Simulation summary

GeH2ClI in No. 33 by PET-MAD-S 1.6+D3(BJ) (machine-learned potential) → volume per atom 24.2 Å3/atom
NiLaLiSi in No. 216 by PBEsol (remark: without LO-TO splitting) → highest Γ-point phonon frequency 336 1/cm